{"formula": "amorphous Ga-Zn oxide (Ga:Zn = 1:1)", "case": "O atom (neighbours Ga at 1.83 Å (which has 4 O), Ga at 1.86 Å (4 O), Zn at 2.06 Å (4 O); 2.62 Å from the defect) at interstitial H (charge 0; as H on metal; nearest metals Zn at 1.7 Å, Zn at 2.0 Å, Ga at 3.0 Å, Ga at 3.1 Å and Ga at 3.1 Å)", "xc": "HSE06 on r2SCAN geometries", "remark": "a learned potential made the glass; this form is never the stable one in HSE06", "¹⁷O a_iso [MHz]": -30.3, "principal ¹⁷O HFCC (smallest in magnitude) [MHz]": -14.5, "intermediate-magnitude ¹⁷O A-tensor principal component [MHz]": -14.5, "largest-magnitude principal value of the ¹⁷O hyperfine tensor [MHz]": -62.0}